Formula, Space group, Method, Volume [A^3/atom]
CrBe₂TlF₈, #148, r2SCAN+U, 13
IrPdTe₃, #36, r2SCAN, 23